Computed values

* La₁₂SnV₆ (space group #148): r²SCAN formation energy 0.12 eV per atom